DFT results

At the r²SCAN level, ZnV2O6 (P-1) shows a one-dimensional rms displacement of Zn atoms at 0 K of 0.043 angstrom, a one-dimensional rms displacement of V atoms at 0 K of 0.038 angstrom and a one-dimensional rms displacement of O atoms at 0 K of 0.058 angstrom.
According to r2SCAN+U, FeUO4 (Pca2_1) has a one-dimensional rms displacement of Fe atoms at 0 K of 0.043 angstrom, a one-dimensional rms displacement of U atoms at 0 K of 0.026 angstrom and a one-dimensional rms displacement of O atoms at 0 K of 0.059 angstrom.
According to r2SCAN+rVV10, KErS2 (R-3m) has a one-dimensional rms displacement of K atoms at 0 K of 0.059 angstrom, a one-dimensional rms displacement of Er atoms at 0 K of 0.034 angstrom and a one-dimensional rms displacement of S atoms at 0 K of 0.051 angstrom.
According to r²SCAN, high-pressure clinoenstatite (MgSiO3) (C2/c) has a one-dimensional rms displacement of Mg atoms at 0 K of 0.050 angstrom, a one-dimensional rms displacement of Si atoms at 0 K of 0.039 angstrom and a one-dimensional rms displacement of O atoms at 0 K of 0.052 angstrom.
According to r²SCAN, Sc6Sn2O (P-3m1) has a one-dimensional rms displacement of Sc atoms at 0 K of 0.047 angstrom, a one-dimensional rms displacement of Sn atoms at 0 K of 0.037 angstrom and a one-dimensional rms displacement of O atoms at 0 K of 0.058 angstrom.
According to r²SCAN, double perovskite Eu2HoTaO6 has a one-dimensional rms displacement of Eu atoms at 0 K of 0.036 angstrom, a one-dimensional rms displacement of Ho atoms at 0 K of 0.029 angstrom, a one-dimensional rms displacement of Ta atoms at 0 K of 0.027 angstrom and a one-dimensional rms displacement of O atoms at 0 K of 0.059 angstrom.
According to r²SCAN, RbNa2NbO4 (I-42m) has a one-dimensional rms displacement of Rb atoms at 0 K of 0.049 angstrom, a one-dimensional rms displacement of Na atoms at 0 K of 0.067 angstrom, a one-dimensional rms displacement of Nb atoms at 0 K of 0.038 angstrom and a one-dimensional rms displacement of O atoms at 0 K of 0.066 angstrom.
At the r2SCAN+U level, cubic Rb2MnF6 shows a one-dimensional rms displacement of Rb atoms at 0 K of 0.053 angstrom, a one-dimensional rms displacement of Mn atoms at 0 K of 0.046 angstrom and a one-dimensional rms displacement of F atoms at 0 K of 0.072 angstrom.
At the r²SCAN level, EuSnSbO6 (P312) shows a one-dimensional rms displacement of Eu atoms at 0 K of 0.033 angstrom, a one-dimensional rms displacement of Sn atoms at 0 K of 0.031 angstrom, a one-dimensional rms displacement of Sb atoms at 0 K of 0.030 angstrom and a one-dimensional rms displacement of O atoms at 0 K of 0.055 angstrom.
At the r2SCAN+rVV10 level, Cu2MoSe4 (I-42m) shows a one-dimensional rms displacement of Cu atoms at 0 K of 0.049 angstrom, a one-dimensional rms displacement of Mo atoms at 0 K of 0.035 angstrom and a one-dimensional rms displacement of Se atoms at 0 K of 0.045 angstrom.
According to r2SCAN+U, CoInGaO4 (Imma) has a one-dimensional rms displacement of Co atoms at 0 K of 0.040 angstrom, a one-dimensional rms displacement of In atoms at 0 K of 0.032 angstrom, a one-dimensional rms displacement of Ga atoms at 0 K of 0.036 angstrom and a one-dimensional rms displacement of O atoms at 0 K of 0.053 angstrom.
According to r2SCAN+rVV10, LiSCN (Pnma) has a one-dimensional rms displacement of Li atoms at 0 K of 0.102 angstrom, a one-dimensional rms displacement of C atoms at 0 K of 0.066 angstrom, a one-dimensional rms displacement of N atoms at 0 K of 0.076 angstrom and a one-dimensional rms displacement of S atoms at 0 K of 0.062 angstrom.
According to r²SCAN, Sr2CuO2F2 (I4/mmm) has a one-dimensional rms displacement of Sr atoms at 0 K of 0.038 angstrom, a one-dimensional rms displacement of Cu atoms at 0 K of 0.039 angstrom, a one-dimensional rms displacement of O atoms at 0 K of 0.059 angstrom and a one-dimensional rms displacement of F atoms at 0 K of 0.061 angstrom.
According to r2SCAN+U, K2CrCl5·H2O (Pnma) has a one-dimensional rms displacement of K atoms at 0 K of 0.073 angstrom, a one-dimensional rms displacement of Cr atoms at 0 K of 0.047 angstrom, a one-dimensional rms displacement of O atoms at 0 K of 0.073 angstrom, a one-dimensional rms displacement of H atoms at 0 K of 0.149 angstrom and a one-dimensional rms displacement of Cl atoms at 0 K of 0.066 angstrom.
At the r2SCAN+U level, Ca2V3O8 (C2/m) shows a one-dimensional rms displacement of Ca atoms at 0 K of 0.046 angstrom, a one-dimensional rms displacement of V atoms at 0 K of 0.040 angstrom and a one-dimensional rms displacement of O atoms at 0 K of 0.055 angstrom.
According to r2SCAN+rVV10, SnTeSe4 (C2/m) has a one-dimensional rms displacement of Sn atoms at 0 K of 0.041 angstrom, a one-dimensional rms displacement of Te atoms at 0 K of 0.041 angstrom and a one-dimensional rms displacement of Se atoms at 0 K of 0.046 angstrom.
According to r²SCAN, beta-CuSCN (P6_3mc) has a one-dimensional rms displacement of Cu atoms at 0 K of 0.055 angstrom, a one-dimensional rms displacement of C atoms at 0 K of 0.069 angstrom, a one-dimensional rms displacement of N atoms at 0 K of 0.078 angstrom and a one-dimensional rms displacement of S atoms at 0 K of 0.054 angstrom.
At the r2SCAN+U level, RbCrV2O7 (P2/c) shows a one-dimensional rms displacement of Rb atoms at 0 K of 0.051 angstrom, a one-dimensional rms displacement of Cr atoms at 0 K of 0.037 angstrom, a one-dimensional rms displacement of V atoms at 0 K of 0.038 angstrom and a one-dimensional rms displacement of O atoms at 0 K of 0.057 angstrom.
According to r²SCAN, Sc3Ti5N8 (R-3m) has a one-dimensional rms displacement of Sc atoms at 0 K of 0.037 angstrom, a one-dimensional rms displacement of Ti atoms at 0 K of 0.039 angstrom and a one-dimensional rms displacement of N atoms at 0 K of 0.049 angstrom.
At the r2SCAN+U level, Mg2MnHfO6 (R3) shows a one-dimensional rms displacement of Mg atoms at 0 K of 0.049 angstrom, a one-dimensional rms displacement of Mn atoms at 0 K of 0.033 angstrom, a one-dimensional rms displacement of Hf atoms at 0 K of 0.027 angstrom and a one-dimensional rms displacement of O atoms at 0 K of 0.052 angstrom.
At the r2SCAN+rVV10 level, Ba3AlS4Cl (Pnma) shows a one-dimensional rms displacement of Ba atoms at 0 K of 0.041 angstrom, a one-dimensional rms displacement of Al atoms at 0 K of 0.049 angstrom, a one-dimensional rms displacement of S atoms at 0 K of 0.058 angstrom and a one-dimensional rms displacement of Cl atoms at 0 K of 0.064 angstrom.
At the r2SCAN+U level, ZnIn2VO6 (P1) shows a one-dimensional rms displacement of Zn atoms at 0 K of 0.043 angstrom, a one-dimensional rms displacement of In atoms at 0 K of 0.033 angstrom, a one-dimensional rms displacement of V atoms at 0 K of 0.037 angstrom and a one-dimensional rms displacement of O atoms at 0 K of 0.055 angstrom.
According to r²SCAN, PrRhSn (P-62m) has a one-dimensional rms displacement of Pr atoms at 0 K of 0.036 angstrom, a one-dimensional rms displacement of Rh atoms at 0 K of 0.040 angstrom and a one-dimensional rms displacement of Sn atoms at 0 K of 0.036 angstrom.
According to r²SCAN, ThAg2P2 (P-3m1) has a one-dimensional rms displacement of Th atoms at 0 K of 0.029 angstrom, a one-dimensional rms displacement of Ag atoms at 0 K of 0.045 angstrom and a one-dimensional rms displacement of P atoms at 0 K of 0.048 angstrom.